Computed values

Within DD-PBE0 on HSE06 geometries, the silicon–tin complex (Si_Hf–Sn_Hf) in monoclinic hafnium dioxide (+1 charge state, S = 1/2, symmetry close to C1) is found to have a total spin population on the Hf atoms of -0.02 electrons, a total spin population on the O atoms of 1.02 electrons, a total spin population on the Si atoms of -0.01 electrons and a total spin population on the Sn atoms of 0.00 electrons.

Within hybrid DFT (HSE06), hafnium-site vanadium in hafnium(IV) silicate (I4₁/amd, No. 141) (spin-1/2 center with net charge 0 and nearly D_2d geometry) is found to have a total spin population on the Hf atoms of 0.00 electrons, a total spin population on the O atoms of -0.06 electrons, a total spin population on the Si atoms of 0.00 electrons and a total spin population on the V atoms of 1.05 electrons.